Simulation summary

Within ωB97M-V//ωB97X-D3(BJ), the gas-phase reaction Si(CH3)2(N(CH3)2)2 + SiCl(OSiH3)3 → SiCl(CH3)2(N(CH3)2) + Si(OSiH3)3(N(CH3)2) (second reactant: a molecular model of a chloride; surface modeled: silica) is found to have a κ_Eck at 100 °C for the highest-lying TS of 1, a κ_Eck at 200 °C for the highest-lying TS of 1, a κ_Eck at 300 °C for the highest-lying TS of 1 and a κ_Eck at 400 °C for the highest-lying TS of 1. Substitutional Ta (Ta_Si) in silicon (charge -1, spin 1, about Td symmetry, nucleus: Si with 4 Si at 2.34 to 2.36 Å, 3.89 Å from the atom with the most spin, mean of 12 alike) was studied in PBEsol on HSE06 geometries, where its spin density integrated over the atom's Voronoi cell equals 0.019 electrons.